Computed values

Q: What does SevenNet-0 (machine-learned potential) give for ordered Mg0.5Zn0.5ZrPt2 (R-3m) (R-3m-type order, 50% pairs of dissimilar atoms)?
A: The relative energy taking the R-3m atomic ordering with 100% unlike-species pairs as zero is 53.80 meV per atom.

Q: What does r²SCAN+rVV10 give for TiW2Mo4Al (R-3m) (R-3m order with 50% unlike pairs) (remark: doubtful: it includes the strain energy of another functional's geometry)?
A: The relative energy taking the R-3m atomic ordering with 100% unlike-species pairs as zero is 30.66 meV per atom.

Q: What does MACE-MPA-0 (machine-learned potential) give for VFe4AlSi2 (R3m) (R3m-type order, 50% pairs of dissimilar atoms)?
A: The relative energy taking the R-3m atomic ordering with 100% unlike-species pairs as zero is 5.222 meV per atom.

Task: estimate the r²SCAN+SOC result for TiNb2Ru4Al (R-3m) (R-3m-type order, 50% pairs of dissimilar atoms) (remark: doubtful: it includes the strain energy of another functional's geometry).
Answer: relative energy taking the R-3m atomic ordering with 100% unlike-species pairs as zero 15.41 meV per atom